Tl3Ho2TmSe6 (C2/m) was studied in r2SCAN+rVV10, where its E(VB) − E(VB−1) equals 1.00 eV.
Within r²SCAN, K2Pt(H2O2)(CN)4 (C2/c) is found to have an E_f of -0.34 eV/atom.
Within r2SCAN + spin-orbit coupling, Rb2HgCdBr6 (C2/m) is found to have a spin-orbit-induced spin splitting in the valence band of 0.00 meV, a valence-band spin-splitting coefficient α of 0.00 eV Å, a spin splitting of the conduction band of 0.00 meV and a conduction band spin splitting parameter αc of 0.00 eV Å.
Within r²SCAN, CuGeTeO6 (C2/c) is found to have a cell volume per atom of 10.8 Å³/atom.
Within r²SCAN, Ca7CuPt2O12 (C2) is found to have a 44 component of the elastic stiffness tensor in Voigt notation of 46.3 GPa, a 55 component of the elastic stiffness tensor in Voigt notation of 65.9 GPa, a 66 component of the elastic stiffness tensor in Voigt notation of 62.3 GPa, a 15 component of the elastic stiffness tensor in Voigt notation of 27.4 GPa, a 25 component of the elastic stiffness tensor in Voigt notation of -2.7 GPa and a 35 component of the elastic stiffness tensor in Voigt notation of 9.1 GPa.
Within r2SCAN+rVV10, Sr2Sn2Bi (Cmmm) is found to have an average interband contribution to Im(ε) in the 800–2500 nm range of 15.
C12H10MnN4O10 (C2/c) was studied in r2SCAN+rVV10, where its average Bader charge of Mn equals 1.57 e, its average Bader charge of C equals 0.98 e, its average Bader charge of O equals -1.27 e, its average Bader charge of N equals -1.31 e and its average Bader charge of H equals 0.46 e.
YNi6Si6 (P-4b2) was studied in r²SCAN, where its Y 4d orbital occupancy per atom equals 2.3, its yttrium 4d band centre (filled states only, Fermi level at zero) equals -3.36 eV, its Ni 3d orbital occupancy per atom equals 8.9, its nickel 3d band centre (filled states only, Fermi level at zero) equals -2.69 eV, its Si 3p orbital occupancy per atom equals 3.0 and its silicon 3p band centre (filled states only, Fermi level at zero) equals -5.02 eV.
Na2MgGaF7 (Imma) was studied in r2SCAN shifted to the HSE06 gap, where its index of refraction for a-polarized light (589 nm) equals 1.38, its RI at 589 nm (along b) equals 1.38 and its refractive index at 589 nm for light polarized along c equals 1.37.
Ni6RuGa (Fmmm) was studied in r²SCAN, where its electric field gradient Vzz at Ru equals 2.55 ×10²¹ V/m², its (Vxx − Vyy)/Vzz at the Ru site equals 0.61, its modulus of the ruthenium nuclear quadrupole coupling e²Qq/h equals 28.3 MHz, its highest Ru NQR frequency equals 7.99 MHz, its electric field gradient Vzz at Ga equals -4.99 ×10²¹ V/m² and its (Vxx − Vyy)/Vzz at the Ga site equals 0.45.
CsBe4(BO3)3 (Pnma) was studied in r²SCAN, where its electric field gradient Vzz at Cs equals 8.99 ×10²¹ V/m², its (Vxx − Vyy)/Vzz at the Cs site equals 0.08, its modulus of the cesium nuclear quadrupole coupling e²Qq/h equals 0.746 MHz and its highest Cs NQR frequency equals 0.160 MHz.
NbV2Se4 (C2/m) was studied in r²SCAN, where its largest sphere-integrated spin magnetic moment equals 1.98 μB.
Within r²SCAN, K2LiNbO4 (C2/m) is found to have a computed band gap of 4.84 eV.
MnPdRhSe4 (Cm) was studied in r²SCAN, where its resistivity–mean free path product along the worst axis equals 59.0 ×10⁻¹⁶ Ω m².
C2H4AlCl4Cu (Pna21) was studied in r2SCAN+rVV10, where its modulus of the aluminum nuclear quadrupole coupling e²Qq/h equals 4.58 MHz and its highest Al NQR frequency equals 1.23 MHz.
Within r2SCAN + spin-orbit coupling, Zr4Co3Ir (Pmmm) is found to have a magnetocrystalline anisotropy coefficient of 1.09 MJ/m³, a MAE of 0.31 meV per magnetic atom, a magnetocrystalline anisotropy field μ₀H_A of 8.4 T, a hardness parameter κ of 3.59, a theoretical (BH)_max of 21 kJ/m³ and a spin-only saturation magnetization μ₀M_s of 0.33 T.
UCoSn (P-62m) was studied in r²SCAN, where its cell volume per atom equals 19.6 Å³/atom.
Within r²SCAN, RbF·H2O (Pnma) is found to have a modulus of the oxygen nuclear quadrupole coupling e²Qq/h of 7.43 MHz, a highest O NQR frequency of 2.00 MHz, an electric field gradient Vzz at H of 3.05 ×10²¹ V/m², a (Vxx − Vyy)/Vzz at the H site of 0.13, a modulus of the hydrogen nuclear quadrupole coupling e²Qq/h of 0.211 MHz and a highest H NQR frequency of 0.165 MHz.
LaNiRhGaSn (P4/nmm) was studied in r²SCAN, where its bare plasma frequency ωpl equals 3.80 eV, its root-mean-square Fermi velocity equals 4.01 ×10⁵ m/s, its interconnect figure of merit ρλ equals 14.5 ×10⁻¹⁶ Ω m², its lowest plasma frequency ωp equals 3.42 eV, its largest intraband plasma frequency equals 3.97 eV and its ρλ product along the best axis equals 12.8 ×10⁻¹⁶ Ω m².
C13H9BCl3N (P-1) was studied in r2SCAN+rVV10, where its electric field gradient Vzz at B equals -0.34 ×10²¹ V/m², its (Vxx − Vyy)/Vzz at the B site equals 0.26, its modulus of the boron nuclear quadrupole coupling e²Qq/h equals 0.333 MHz, its highest B NQR frequency equals 0.169 MHz, its electric field gradient Vzz at N equals -4.15 ×10²¹ V/m² and its (Vxx − Vyy)/Vzz at the N site equals 0.78.
Within r2SCAN+rVV10, C6H18I4N2Pb (P21/c) is found to have a ratio of bulk to shear moduli (K/G) of 2.09, a longitudinal speed of sound of 2.71 km s⁻¹, a transverse elastic wave velocity vt of 1.47 km s⁻¹, a vm of 1.64 km s⁻¹, a Debye temperature θD of 204 K and a minimum lattice thermal conductivity κ_min of 0.55 W/m-K.
Within r2SCAN+U, ZnNiTiO(PO4)2 (Pnma) is found to have a VB effective density of states at 300 K of 2.8e+20 per cm³, a ΔE to next VB (same spin) of 0.00 eV and an energy separation between the spin-up and spin-down valence-band maxima of 0.09 eV.
Ir2SnP (P21/c) was studied in r²SCAN, where its cell volume per atom equals 16.9 Å³/atom.
Hf2CuSb3 (P-4m2) was studied in r²SCAN, where its spectral reflectance R(λ) at 450 nm equals 41 %, its spectral reflectance R(λ) at 550 nm equals 42 %, its spectral reflectance R(λ) at 633 nm equals 54 % and its spectral reflectance R(λ) at 650 nm equals 55 %.
Hf4InSnC2 (P-6m2) was studied in r²SCAN, where its E_f equals -0.83 eV/atom.
Within r²SCAN, NaSn2(AsO4)3 (R-3c) is found to have a computed spin-orbit-corrected direct band-gap energy of 2.92 eV.
nickel gallium sulfide (P-3m1) was studied in GW (G0W0@r2SCAN), where its quasiparticle residue at the top of the valence band equals 0.74 and its renormalisation factor Z at the conduction-band minimum equals 0.79.
Mn2Si4O11 (P-1) was studied in r2SCAN+U, where its 44 component of the elastic stiffness tensor in Voigt notation equals 43.7 GPa, its 55 component of the elastic stiffness tensor in Voigt notation equals 38.7 GPa, its 66 component of the elastic stiffness tensor in Voigt notation equals 57.7 GPa, its 14 component of the elastic stiffness tensor in Voigt notation equals -12.6 GPa, its 15 component of the elastic stiffness tensor in Voigt notation equals 4.7 GPa and its 16 component of the elastic stiffness tensor in Voigt notation equals 22.8 GPa.
Within r2SCAN+rVV10, Ra4Te3Se (Cmmm) is found to have an E_f of -2.04 eV/atom.
PdAsS (Pbcn) was studied in r2SCAN+rVV10, where its E_f equals -0.38 eV/atom.
Ag3IrBr2Cl6 (C2/m) was studied in r2SCAN+rVV10, where its Ir–Cl nearest-neighbor distance equals 2.31 Å and its Ag–Br nearest-neighbor distance equals 2.61 Å.
Within HSE, green phase Lu211 is found to have a computed smallest direct band-gap energy Eg,dir of 3.73 eV.